Computed values

A Ga atom (bonded to 4 O; 2.66 Å from the defect) at an O vacancy holding two H (charge 0; as two H on metals; the missing O was bonded to 2 In, 1 Ga and 1 Zn; nearest metals Ga at 1.7 Å, Zn at 2.1 Å, In at 2.5 Å, In at 2.8 Å and Ga at 2.9 Å) in low-density amorphous InGaZnO4 (5.53 g/cm³) was studied in LAK on r2SCAN geometries (remark: such values missed their lab check; a learned potential made the glass), where its quadrupole coupling C_Q of ⁷¹Ga equals 16.0 MHz.